Computed values

HfNbB4 in P6/mmm | r²SCAN | share of sunlight that a flat surface absorbs: 36 % | plasmonic quality −ε1/ε2 at 633 nm: 0.45 | reflectance at 633 nm: 62 % | contrast of the reflectance between polarisations at 633 nm: 7 points | ratio of the second-greatest to the greatest of the three principal plasma energies: 1